DFT results

SiH3SiH2* on F-precovered Mo(321), 10.8 F nm⁻², 1.11 nm² cell
functional: optB88-vdW//rev-vdW-DF2
remark: the same calculation in rev-vdW-DF2 missed its lab check on clean surfaces; an adsorbed state may be short-lived; an adsorbate has partly split
change in adsorption energy from the clean surface (positive if weaker): 2.31 eV